The band of the bend of SiH bonded to three Si (4 modes per cell) at the reacting site after the step Si-H* + Hf(NEt2)4 → Si-Hf(NEt2)3* + HNEt2 on Si(100)-(2×1), with one H on each dimer atom (1.2 nm² cell) was studied in DFT (PBEsol) (remark: not checked against measurements; the product may have lower forms), where its infrared intensity (per cell, field normal to the surface) equals 0.4 km/mol.
The band of the bend of OH bonded to Si (the lower in wavenumber of 2 such; one mode per cell) at the reacting site before the step O-Ru(C5H5)* + H2O → O-Ru(OH)* + CpH (earlier: RuCp2 binds at O-H and loses Cp as CpH) on α-cristobalite SiO2(101) slab bearing 4.9 single silanols (≡Si-OH) per square nanometer of surface (1.6 nm² per periodic cell) was studied in DFT (PBEsol) (remark: not checked against measurements), where its infrared intensity (per cell, field normal to the surface) equals 84 km/mol.
The band of the bend of OH bonded to Ga and In (the 3rd highest in wavenumber of 3 such; one mode per cell) at the reacting site after the step O-H* + MoO2Cl2 → O-MoO2Cl* + HCl on amorphous InGaZnO4 with 6.9 OH per nm² (1.2 nm² cell) was studied in DFT (PBEsol) (remark: not checked against measurements; one small patch, and a learned potential made the glass; the product may have lower forms; rough, from few k-points), where its infrared intensity (per cell, summed over both in-plane directions) equals 61 km/mol.
Within DFT (PBEsol), the band of the rock of NH2 bonded to Si (6 modes per cell) at the reacting site before the step N-H* + HfCl4 → N-HfCl3* + HCl on β-Si3N4(10-10) with 4.5 NH2 and 4.5 NH per nm² (1.3 nm² cell) (remark: not checked against measurements; rough, from few k-points) is found to have an infrared intensity (per cell, summed over both in-plane directions) of 990 km/mol.